Computed values

[r2SCAN] Co3PtNi2 (P2/m), [010] axis strained by +2.25%, remaining dimensions unchanged: net spin moment = 1.28 Bohr magnetons per atom
[WC] Ca4Ag3Ge (R-3m), at p = 4.5 GPa: density of states within about 0.2 eV of the Fermi energy = 0.412 states/eV per atom
[HSE06] Sc4GeAsTe2 (P2/m): lowest optical phonon frequency at Γ (imaginary shown as negative) = 81.39 cm-1
[HSE06] CaAg2Se4 (I41/a), at p = 4 GPa: calculated direct gap E_g,dir = 1.625 eV
[r2SCAN] Cu6Sn (R-3m), +2.25% (10-10) biaxial strain: density of states within about 0.2 eV of the Fermi energy = 0.287 states/eV per atom, strain energy = 3.715 meV per atom, average in-plane normal stress (+ tensile, − compressive) = 1.848 GPa
[HSE06] GaVO4 (Cmcm), uniaxial strain ε = -0.75% along [100]: lattice parameter a = 5.526 angstrom, length of lattice vector b = 8.270 angstrom, unit cell dimension c = 6.069 angstrom, crystal density = 4.422 g/cm3, ⟨d_NN⟩ = 1.740 angstrom, shortest bond length from O to its first coordination sphere = 1.640 angstrom
[PET-OMat-S (machine-learned potential)] MgTi3Ru4 (R-3m), +2% (0001) biaxial strain: strain energy = 9.660 meV per atom, average in-plane normal stress (+ tensile, − compressive) = 5.157 GPa
[PBEsol] CrV2CN2 (Fmmm): density of states within about 0.4 eV of the Fermi energy = 0.744 states/eV per atom, maximum local spin moment = 1.187 Bohr magnetons